DFT results

According to r²SCAN+rVV10//rev-vdW-DF2, CH$_{2}$N adsorbed on the Al/Rh-terminated RhAl(110) surface (remark: the same calculation in rev-vdW-DF2 missed its lab check) has a formation energy relative to CH$_{4}$(g), NH$_{3}$(g) and H$_{2}$(g) of 1.30 eV.
At the r²SCAN level, amorphous gallium zinc oxide (Ga:Zn = 5:1 in atomic ratio) with interstitial oxygen (at a site where it rests at charge 0 as a peroxide ion, with O bonded to Ga at 1.87 Å, and O bonded to Ga at 1.87 Å, Ga at 2.11 Å, Fermi level at the conduction band minimum, against ½O2) (remark: a learned potential made the glass; not checked against measurements, and a related check on crystals missed; one site in one model) shows a defect formation energy, q = 0 of 1.24 eV.
At the DD-PBE0 level, F_i in a-In-Ga-Zn-O (In:Ga:Zn = 3:1:1) (fluoride site at q = -1, bond lengths F–In 2.17 and 2.21 Å, F–Ga 2.18 Å, E$_{F}$ at the CBM, referenced to ½F$_{2}$) (remark: a learned potential made the glass; not checked against measurements; one site in one model) shows a defect formation energy, q = -1 of -3.10 eV.
According to HISS, a single H2O inserted as an intact molecule or an OH pair into an a-InGaZnO$_{4}$ model cooled at 3 K/ps (at a site beside a void where it rests at charge 0 as two hydroxyls, with O bonded to Ga at 1.90 Å, In at 2.29 Å, and O bonded to Ga at 1.99 Å, Ga at 2.05 Å, Zn at 2.21 Å, Fermi level at the conduction band minimum, against water vapour) (remark: a learned potential made the glass; not checked against measurements, and a related check on crystals missed; without dispersion; one site in one model) has a defect formation energy, q = 0 of -0.74 eV.
According to r²SCAN+rVV10//rev-vdW-DF2, CH2C(C)O adsorbed on Mo(111) (remark: the same calculation in rev-vdW-DF2 missed its lab check) has a formation energy relative to CH$_{4}$(g), H$_{2}$O(g) and H$_{2}$(g) of 2.05 eV.
At the rev-vdW-DF2 level, surface-bound Co(CH$_{3}$N(CH$_{2}$)CH$_{2}$CH$_{2}$N(CH$_{3}$)CH$_{3}$) on the aluminum/cobalt-terminated (110) facet of CoAl (remark: this method missed its lab check) shows a formation energy referenced to solid Co and gas-phase CH$_{4}$, NH$_{3}$ and H$_{2}$ of 5.22 eV.
At the HSE level, H_i in a-In-Ga-Zn-O (In:Ga:Zn = 2:1:3) (mean over 6 sites with 2 Zn around the site, Fermi level at the conduction band minimum, against ½H2) (remark: a learned potential made the glass; not checked against measurements) shows a formation energy in charge state -1 (hydride configurations only for charge -1) of 1.17 eV.
At the RPBE//rev-vdW-DF2 level, Ru(0001) with adsorbed CH$_{2}$CH (remark: the same calculation in rev-vdW-DF2 missed its lab check) shows a reaction energy of formation from gaseous CH$_{4}$ and gaseous H$_{2}$ of 2.08 eV.